Computed values

1L BiOI contacted by TaS2 | r²SCAN+rVV10 with HSE06 band edges (remark: this method failed a lab check: a barrier's change between two contacts, against spectra) | Schottky barrier Φn: 1.108 eV
In2Ti2O7 [C2/m], In-site Mg (Mg_In), under the most favorable growth conditions for the defect | r²SCAN with HSE06 band edges | defect formation energy E^f for a mid-gap Fermi level: 0.81 eV
Sr2.688Ba0.312GeO [Pnma], random solid solution | HSE06 hybrid DFT | computed Eg: 0.68 eV
LiI [Fm-3m] | BLYP | highest Γ-point phonon frequency including LO-TO splitting: 245 cm^-1 | long-wavelength LO phonon frequency ωLO: 245 cm^-1